crystal, symmetry, system, method, result
Al3NiPt2Hf3, P-62m, -, SevenNet-l3i5 (machine-learned potential), volume per atom 17.0 A^3/atom
NiCo2HfSi5, P3m1, -, LDA, "near-Fermi-level density of states (DOS, window half-width ≈ 0.2 eV) 0.393 states/eV per atom"
VLi3O4, P2/c, -, LDA, electron effective mass 3.23 mₑ
AgLuS2, I41md, at 3 GPa, r²SCAN, electron effective mass 0.28 mₑ